Calculated properties

formula  theory  remark  dTS(Hf-N), breaking bond [angstrom]  N–H distance in the transition state, forming bond [angstrom]  TS imaginary mode frequency with a frozen slab (absolute value) [cm-1]  net Bader charge of the adsorbate at the transition state [e]  ΔZPE‡ (forward) [eV]
reaction Hf(N(CH3)2)2CpN* + H* → Hf(N(CH3)2)CpN* + HN(CH3)2* on Hf/N-terminated HfN(100)  rev-vdW-DF2  a much lower path may exist  3.56  1.41  662  -0.99  0.00